First-principles data

Within HISS, a Ga dangling bond (backed by two As and one O) with added OH near the interface of Al2O3 on Ga-terminated GaAs(001) (0.7 Å from interface 1 into the GaAs, whose upper (001) face is cation-terminated and abuts Al2O3) (remark: one site in one model; shallow levels aren't counted; a lower structure may be missing; the passivant also bonds to other atoms; its depth differs with its charge) is found to have an equilibrium defect charge state across the full band gap of GaAs of 0.00 e.